Computed values

At the HSE06 + Boltzmann transport with a constant mean free path level, In<sub>4</sub>Ni<sub>2</sub>Lu<sub>5</sub> (#55) (relaxed using the r2SCAN functional, c the shortest axis and b the longest) (remark: not checked against measurements) shows a transverse orbital magnetoresistance ratio averaged over three axes for field times mean free path of 100 T nm of 3.2 %, a transverse orbital magnetoresistance ratio averaged over three axes for field times mean free path of 1000 T nm of 63 %, a longitudinal orbital MR (three-axis average, field × mean free path = 100 T nm) of 1.3 % and a longitudinal orbital MR (three-axis average, field × mean free path = 1000 T nm) of 16 %. According to r2SCAN with spin–orbit coupling + Boltzmann transport with a constant mean free path, NbPS (#71) (r²SCAN geometry, a < b < c setting) (remark: not checked against measurements) has a transverse orbital magnetoresistance ratio averaged over three axes for field times mean free path of 100 T nm of 1.2 %, a transverse orbital magnetoresistance ratio averaged over three axes for field times mean free path of 1000 T nm of 45 %, a longitudinal orbital MR (three-axis average, field × mean free path = 100 T nm) of 0.33 % and a longitudinal orbital MR (three-axis average, field × mean free path = 1000 T nm) of 9.9 %.